At the optB88-vdW//rev-vdW-DF2 level, CH3OH* → CH2OH* + H* on EtCp-precovered Ru(0001) (1.3 EtCp/nm²) (1.59 nm² surface supercell) (remark: the same calculation in rev-vdW-DF2 missed its lab check on clean surfaces' barriers; the clean surface's cell may differ in width) shows a change in apparent activation energy relative to the clean surface, both measured from the gas phase of 0.17 eV.

At the RPBE//rev-vdW-DF2 level, H2 dissociation (H2* → 2 H*) on Mo(110) with 12.5 preadsorbed CO per nm² (1.12 nm² surface supercell) (remark: it binds differently on the clean surface) shows a change in apparent activation energy relative to the clean surface, both measured from the gas phase of 1.34 eV.